scandium nickel arsenide (ScNiAs) (space group P-62m) (compare: structure) was studied in BEEF-vdW against the same structure, where its BEEF-vdW energy difference, this structure minus the lower one in its trial report equals 29 meV/atom.